Simulation summary

A La substitutional on Ge (La$_{\mathrm{Ge}}$) in cristobalite-like GeSe$_{2}$ (I$\bar{4}$2d, #122) was studied in DD-RSH-CAM, where its displacement of La from the lattice site in charge state +1 equals 2.46 angstrom.